Compound & System & Theory & Remark & Lowest principal value of the saddle's elastic dipole less the ground state's orientation average (positive if it expands the crystal) [eV] & Middle principal value of the saddle's elastic dipole less the ground state's orientation average (positive if it expands the crystal) [eV] & Highest principal value of the saddle's elastic dipole less the ground state's orientation average (positive if it expands the crystal) [eV] \\
\hline
w-aluminum nitride & migration of the O interstitial, path: the lowest for long-range travel within one plane, charge -2 & r2SCAN & not checked against measurements & -1.9 & 2.5 & 9.5 \\